First-principles data

| compound | symmetry | case | functional | remark | result | measured |
|---|---|---|---|---|---|---|
| triiron silicide (Fe3Si) | Fm-3m | 300 K | r²SCAN | metallic, and in good metals electrons carry most of the heat; the lattice part leaves out scattering by electrons, so may be too high | PBEsol Wiedemann-Franz electronic thermal conductivity κ_el at room temperature 28 W/m-K; lattice thermal conductivity 12 W/m-K; κ_lat without phonon-isotope scattering 12 W/m-K; κ_L at 100 nm grain size 11 W/m-K; lattice thermal diffusivity α_L 3.7 mm²/s; constant-volume volumetric heat capacity ρc_v 3.32 MJ/(m³ K); heat-capacity-weighted relative anharmonic linewidth (% of phonon frequency) 1.7 | thermal conductivity 16.9 W/(m K) (293 K) |
| MoP | P-6m2 | at 300 K | r²SCAN | metallic, and in good metals electrons carry most of the heat; the lattice part leaves out scattering by electrons, so may be too high | κ_el at room temperature from the Wiedemann–Franz relation 66 W/m-K; lattice thermal conductivity 48 W/m-K; κ_lat without phonon-isotope scattering 56 W/m-K; κ_L at 100 nm grain size 24 W/m-K; lattice thermal diffusivity α_L 20 mm²/s; constant-volume volumetric heat capacity ρc_v 2.43 MJ/(m³ K); heat-capacity-weighted relative anharmonic linewidth (% of phonon frequency) 0.34 | - |
| Al3Ru2 | I4/mmm | 300 K | r²SCAN | metallic, and in good metals electrons carry most of the heat; the lattice part leaves out scattering by electrons, so may be too high | κ_el at room temperature from the Wiedemann–Franz relation 87 W/m-K; lattice contribution to the thermal conductivity parallel to a 20 W/m-K; lattice contribution to the b-axis thermal conductivity 20 W/m-K; lattice thermal conductivity along [001] 9.9 W/m-K | - |
| Pd2V | Immm | 300 K | r²SCAN | metallic, and in good metals electrons carry most of the heat; the lattice part leaves out scattering by electrons, so may be too high | κ_el at room temperature from the Wiedemann–Franz relation 45 W/m-K; lattice contribution to the thermal conductivity parallel to a 15 W/m-K; lattice contribution to the b-axis thermal conductivity 8.8 W/m-K; lattice thermal conductivity along [001] 6.7 W/m-K | - |
| Zr5Si4 | P41212 | 300 K | r²SCAN | metallic, and in good metals electrons carry most of the heat; the lattice part leaves out scattering by electrons, so may be too high | κ_el at room temperature from the Wiedemann–Franz relation 8.9 W/m-K; lattice contribution to the thermal conductivity parallel to a 8.2 W/m-K; lattice contribution to the b-axis thermal conductivity 8.2 W/m-K; lattice thermal conductivity along [001] 6.1 W/m-K | - |
| trinickel boride (Ni3B) | Pnma | 300 K | r²SCAN | metallic, and in good metals electrons carry most of the heat; the lattice part leaves out scattering by electrons, so may be too high | κ_el at room temperature from the Wiedemann–Franz relation 43 W/m-K; lattice contribution to the thermal conductivity parallel to a 7.0 W/m-K; lattice contribution to the b-axis thermal conductivity 8.2 W/m-K; lattice thermal conductivity along [001] 5.3 W/m-K | thermal conductivity 41.8 W/(m K) |
| hexagonal nickel nitride | - | 300 K | r²SCAN | metallic, and in good metals electrons carry most of the heat; the lattice part leaves out scattering by electrons, so may be too high | κ_el at room temperature from the Wiedemann–Franz relation 26 W/m-K; lattice contribution to the thermal conductivity parallel to a 5.6 W/m-K; lattice contribution to the b-axis thermal conductivity 5.6 W/m-K; lattice thermal conductivity along [001] 7.9 W/m-K | - |
| 1T-silicon ditelluride | - | 300 K | r2SCAN+rVV10 | metallic, and in good metals electrons carry most of the heat; the lattice part leaves out scattering by electrons, so may be too high | κ_e at room temperature (Wiedemann–Franz, PBEsol+SOC) 11 W/m-K; lattice contribution to the thermal conductivity parallel to a 8.7 W/m-K; lattice contribution to the b-axis thermal conductivity 8.7 W/m-K; lattice thermal conductivity along [001] 1.6 W/m-K | - |
| PdSn | Pnma | at 300 K | r²SCAN | metallic, and in good metals electrons carry most of the heat; the lattice part leaves out scattering by electrons, so may be too high | κ_el at room temperature from the Wiedemann–Franz relation 61 W/m-K; lattice thermal conductivity 3.1 W/m-K; κ_lat without phonon-isotope scattering 3.1 W/m-K; κ_L at 100 nm grain size 2.4 W/m-K; lattice thermal diffusivity α_L 1.5 mm²/s; constant-volume volumetric heat capacity ρc_v 2.06 MJ/(m³ K); heat-capacity-weighted relative anharmonic linewidth (% of phonon frequency) 2.0 | - |
| GaFeCo2 | Fm-3m | 300 K | r²SCAN | metallic, and in good metals electrons carry most of the heat; the lattice part leaves out scattering by electrons, so may be too high | PBEsol Wiedemann-Franz electronic thermal conductivity κ_el at room temperature 120 W/m-K; lattice thermal conductivity 33 W/m-K; κ_lat without phonon-isotope scattering 33 W/m-K; κ_L at 100 nm grain size 23 W/m-K; lattice thermal diffusivity α_L 9.8 mm²/s; constant-volume volumetric heat capacity ρc_v 3.31 MJ/(m³ K); heat-capacity-weighted relative anharmonic linewidth (% of phonon frequency) 0.41 | - |
| Sn7Ir5 | I4mm | 300 K | r²SCAN | metallic, and in good metals electrons carry most of the heat; the lattice part leaves out scattering by electrons, so may be too high | κ_el at room temperature from the Wiedemann–Franz relation 12 W/m-K; phonon thermal conductivity in the a direction inside one 100 nm grain 1.8 W/m-K; intragrain lattice thermal conductivity along b for a grain size of 100 nm 1.8 W/m-K; phonon thermal conductivity in the c direction inside one 100 nm grain 1.7 W/m-K | - |
| ordered TiGe1.5Si0.5 | C2221 | 300 K | r²SCAN | metallic, and in good metals electrons carry most of the heat; the lattice part leaves out scattering by electrons, so may be too high | κ_el at room temperature from the Wiedemann–Franz relation 53 W/m-K; lattice thermal conductivity 8.1 W/m-K; κ_lat without phonon-isotope scattering 8.4 W/m-K; κ_L at 100 nm grain size 4.3 W/m-K; lattice thermal diffusivity α_L 3.3 mm²/s; constant-volume volumetric heat capacity ρc_v 2.47 MJ/(m³ K); heat-capacity-weighted relative anharmonic linewidth (% of phonon frequency) 0.94 | - |
| PdNiSi2 | P21/m | 300 K | r²SCAN | metallic, and in good metals electrons carry most of the heat; the lattice part leaves out scattering by electrons, so may be too high | κ_el at room temperature from the Wiedemann–Franz relation 47 W/m-K; lattice thermal conductivity 6.1 W/m-K; κ_lat without phonon-isotope scattering 6.2 W/m-K; κ_L at 100 nm grain size 4.0 W/m-K; lattice thermal diffusivity α_L 2.2 mm²/s; constant-volume volumetric heat capacity ρc_v 2.76 MJ/(m³ K); heat-capacity-weighted relative anharmonic linewidth (% of phonon frequency) 1.5 | - |
| B2 iron monosilicide | - | 300 K | r²SCAN | metallic, and in good metals electrons carry most of the heat; the lattice part leaves out scattering by electrons, so may be too high | κ_el at room temperature from the Wiedemann–Franz relation 59 W/m-K; lattice thermal conductivity 42 W/m-K; κ_lat without phonon-isotope scattering 45 W/m-K; κ_L at 100 nm grain size 31 W/m-K; lattice thermal diffusivity α_L 13 mm²/s; constant-volume volumetric heat capacity ρc_v 3.38 MJ/(m³ K); heat-capacity-weighted relative anharmonic linewidth (% of phonon frequency) 0.54 | FeSi (P213): thermal conductivity 10.1 W/(m K) (293 K) |
| Nb2AlC MAX phase | P63/mmc | at 300 K | r²SCAN | metallic, and in good metals electrons carry most of the heat; the lattice part leaves out scattering by electrons, so may be too high | κ_el at room temperature from the Wiedemann–Franz relation 45 W/m-K; lattice contribution to the thermal conductivity parallel to a 50 W/m-K; lattice contribution to the b-axis thermal conductivity 50 W/m-K; lattice thermal conductivity along [001] 27 W/m-K | thermal conductivity 29 W/(m K) (298 K) |
| hcp Ni | P63/mmc | at 300 K | r²SCAN | metallic, and in good metals electrons carry most of the heat; the lattice part leaves out scattering by electrons, so may be too high | PBEsol Wiedemann-Franz electronic thermal conductivity κ_el at room temperature 310 W/m-K; lattice thermal conductivity 20 W/m-K; κ_lat without phonon-isotope scattering 23 W/m-K; κ_L at 100 nm grain size 17 W/m-K; lattice thermal diffusivity α_L 5.6 mm²/s; constant-volume volumetric heat capacity ρc_v 3.63 MJ/(m³ K); heat-capacity-weighted relative anharmonic linewidth (% of phonon frequency) 0.98 | Ni (fcc, Fm-3m): thermal conductivity 90.7 W/(m K) (298 K) |
| Ir4Si5 | P21/m | 300 K | r²SCAN | metallic, and in good metals electrons carry most of the heat; the lattice part leaves out scattering by electrons, so may be too high | κ_el at room temperature from the Wiedemann–Franz relation 24 W/m-K; lattice thermal conductivity 8.1 W/m-K; κ_lat without phonon-isotope scattering 8.1 W/m-K; κ_L at 100 nm grain size 4.9 W/m-K; lattice thermal diffusivity α_L 3.3 mm²/s; constant-volume volumetric heat capacity ρc_v 2.48 MJ/(m³ K); heat-capacity-weighted relative anharmonic linewidth (% of phonon frequency) 1.1 | - |
| NiZr3O | Cmcm | 300 K | r²SCAN | metallic, and in good metals electrons carry most of the heat; the lattice part leaves out scattering by electrons, so may be too high | κ_el at room temperature from the Wiedemann–Franz relation 11 W/m-K; lattice thermal conductivity 7.3 W/m-K; κ_lat without phonon-isotope scattering 7.6 W/m-K; κ_L at 100 nm grain size 4.8 W/m-K; lattice thermal diffusivity α_L 3.1 mm²/s; constant-volume volumetric heat capacity ρc_v 2.35 MJ/(m³ K); heat-capacity-weighted relative anharmonic linewidth (% of phonon frequency) 1.3 | - |
| oP10-chromium tetraboride | - | 300 K | r²SCAN | metallic, and in good metals electrons carry most of the heat; the lattice part leaves out scattering by electrons, so may be too high | κ_el at room temperature from the Wiedemann–Franz relation 47 W/m-K; lattice contribution to the thermal conductivity parallel to a 65 W/m-K; lattice contribution to the b-axis thermal conductivity 80 W/m-K; lattice thermal conductivity along [001] 73 W/m-K | - |
| orthorhombic dinickel germanide | - | 300 K | r²SCAN | metallic, and in good metals electrons carry most of the heat; the lattice part leaves out scattering by electrons, so may be too high | κ_el at room temperature from the Wiedemann–Franz relation 33 W/m-K; lattice contribution to the thermal conductivity parallel to a 2.1 W/m-K; lattice contribution to the b-axis thermal conductivity 2.8 W/m-K; lattice thermal conductivity along [001] 2.6 W/m-K | - |
| NiAl3 | Pnma | at 300 K | r²SCAN | metallic, and in good metals electrons carry most of the heat; the lattice part leaves out scattering by electrons, so may be too high | κ_el at room temperature from the Wiedemann–Franz relation 53 W/m-K; lattice thermal conductivity 5.8 W/m-K; κ_lat without phonon-isotope scattering 5.8 W/m-K; κ_L at 100 nm grain size 4.1 W/m-K; lattice thermal diffusivity α_L 2.3 mm²/s; constant-volume volumetric heat capacity ρc_v 2.55 MJ/(m³ K); heat-capacity-weighted relative anharmonic linewidth (% of phonon frequency) 1.5 | - |
| W7Ta | Im-3m | 300 K | r²SCAN | metallic, and in good metals electrons carry most of the heat; the lattice part leaves out scattering by electrons, so may be too high | κ_el at room temperature from the Wiedemann–Franz relation 170 W/m-K; lattice thermal conductivity 110 W/m-K; κ_lat without phonon-isotope scattering 140 W/m-K; κ_L at 100 nm grain size 45 W/m-K; lattice thermal diffusivity α_L 45 mm²/s; constant-volume volumetric heat capacity ρc_v 2.44 MJ/(m³ K); heat-capacity-weighted relative anharmonic linewidth (% of phonon frequency) 0.068 | - |
| gamma′-tetracobalt nitride | - | 300 K | r²SCAN | metallic, and in good metals electrons carry most of the heat; the lattice part leaves out scattering by electrons, so may be too high | PBEsol Wiedemann-Franz electronic thermal conductivity κ_el at room temperature 16 W/m-K; lattice thermal conductivity 9.4 W/m-K; κ_lat without phonon-isotope scattering 9.4 W/m-K; κ_L at 100 nm grain size 8.0 W/m-K; lattice thermal diffusivity α_L 2.7 mm²/s; constant-volume volumetric heat capacity ρc_v 3.44 MJ/(m³ K); heat-capacity-weighted relative anharmonic linewidth (% of phonon frequency) 1.3 | - |
| MAX-phase GaV2C | - | 300 K | r²SCAN | metallic, and in good metals electrons carry most of the heat; the lattice part leaves out scattering by electrons, so may be too high | κ_el at room temperature from the Wiedemann–Franz relation 34 W/m-K; lattice thermal conductivity 22 W/m-K; κ_lat without phonon-isotope scattering 23 W/m-K; κ_L at 100 nm grain size 14 W/m-K; lattice thermal diffusivity α_L 8.0 mm²/s; constant-volume volumetric heat capacity ρc_v 2.75 MJ/(m³ K); heat-capacity-weighted relative anharmonic linewidth (% of phonon frequency) 0.50 | - |